{"compound": "Al5N3As2", "space_group": "Cm", "method": "MACE-MPA-0 (machine-learned potential)", "lowest optical phonon at the zone centre (negative if imaginary) [cm⁻¹]": 85.30}
{"compound": "C14H14B2N2O12Pt", "space_group": "P-1", "method": "rVV10", "lowest optical phonon at the zone centre (negative if imaginary) [cm⁻¹]": 37.85}